Task: estimate the LDA result for the (001) surface of Nb₂TaCN₂ in Immm, orthorhombic (14.0 Å slab).
Answer: work function φ 3.72 eV